## KPd<sub>2</sub>O<sub>3</sub> [R-3m]
AMSET (on r2SCAN's bands) results
photodiode electron mobility μ<sub>n</sub>: 2.2 cm2/V·s
mobility μ<sub>p</sub> of holes in the photodiode material: 13.2 cm2/V·s

## CaGeO3 wollastonite [P-1], wavelength: 248, thickness: 2000, diameter: 50, bias: 3, gap: HSE06, bands: semilocal
AMSET (on r2SCAN's bands) results
photodiode electron mobility μ<sub>n</sub>: 51.2 cm2/V·s
mobility μ<sub>p</sub> of holes in the photodiode material: 1.3 cm2/V·s

## K<sub>2</sub>PbO<sub>3</sub> [Cmc2<sub>1</sub>]
AMSET (on r2SCAN's bands) results
photodiode electron mobility μ<sub>n</sub>: 23.2 cm2/V·s
mobility μ<sub>p</sub> of holes in the photodiode material: 0.3 cm2/V·s

## rock-salt CaPo
AMSET (on r2SCAN's bands) results
photodiode electron mobility μ<sub>n</sub>: 58.3 cm2/V·s
mobility μ<sub>p</sub> of holes in the photodiode material: 73.4 cm2/V·s

## KNa<sub>2</sub>AuO<sub>2</sub> [Pnnm]
AMSET (on r2SCAN's bands) results
photodiode electron mobility μ<sub>n</sub>: 2.7 cm2/V·s
mobility μ<sub>p</sub> of holes in the photodiode material: 0.2 cm2/V·s

## Ba2GeTe2Se2 [P21/m]
AMSET (on r2SCAN's bands) results
photodiode electron mobility μ<sub>n</sub>: 14.0 cm2/V·s
mobility μ<sub>p</sub> of holes in the photodiode material: 19.9 cm2/V·s

## Sr<sub>3</sub>Al<sub>2</sub>N<sub>4</sub> [Pnna]
AMSET (on r2SCAN's bands) results
photodiode electron mobility μ<sub>n</sub>: 43.1 cm2/V·s
mobility μ<sub>p</sub> of holes in the photodiode material: 1.5 cm2/V·s

## NaErP<sub>2</sub>S<sub>6</sub> [P-1]
AMSET (on r2SCAN's bands) results
photodiode electron mobility μ<sub>n</sub>: 7.2 cm2/V·s
mobility μ<sub>p</sub> of holes in the photodiode material: 2.3 cm2/V·s

## SnGeS<sub>3</sub> [P2<sub>1</sub>/c]
AMSET (on r2SCAN's bands) results
photodiode electron mobility μ<sub>n</sub>: 8.1 cm2/V·s
mobility μ<sub>p</sub> of holes in the photodiode material: 13.8 cm2/V·s

## Ba<sub>3</sub>Al<sub>2</sub>P<sub>4</sub> [Pnma]
AMSET (on r2SCAN's bands) results
photodiode electron mobility μ<sub>n</sub>: 11.2 cm2/V·s
mobility μ<sub>p</sub> of holes in the photodiode material: 6.9 cm2/V·s

## BaY<sub>2</sub>Si<sub>3</sub>O<sub>10</sub> [P2<sub>1</sub>/m]
AMSET (on r2SCAN's bands) results
photodiode electron mobility μ<sub>n</sub>: 26.3 cm2/V·s
mobility μ<sub>p</sub> of holes in the photodiode material: 0.8 cm2/V·s

## Ag5BiO4 [P21/c], wavelength: 248, thickness: 2000, diameter: 50, bias: 3, gap: HSE06, bands: semilocal
AMSET (on r2SCAN's bands) results
photodiode electron mobility μ<sub>n</sub>: 2.6 cm2/V·s
mobility μ<sub>p</sub> of holes in the photodiode material: 3.5 cm2/V·s

## MgAl2O4 spinel [Fd-3m]
AMSET (on r2SCAN's bands) results
photodiode electron mobility μ<sub>n</sub>: 312.3 cm2/V·s
mobility μ<sub>p</sub> of holes in the photodiode material: 11.1 cm2/V·s

## orthorhombic GeS<sub>2</sub> [Fdd2]
AMSET (on r2SCAN's bands) results
photodiode electron mobility μ<sub>n</sub>: 10.5 cm2/V·s
mobility μ<sub>p</sub> of holes in the photodiode material: 1.5 cm2/V·s

## monoclinic HfMo<sub>2</sub>O<sub>8</sub> [C2/c]
AMSET (on r2SCAN's bands) results
photodiode electron mobility μ<sub>n</sub>: 10.0 cm2/V·s
mobility μ<sub>p</sub> of holes in the photodiode material: 3.6 cm2/V·s

## ZnAlSbTe [R3m]
AMSET (on r2SCAN's bands) results
photodiode electron mobility μ<sub>n</sub>: 873.2 cm2/V·s
mobility μ<sub>p</sub> of holes in the photodiode material: 196.0 cm2/V·s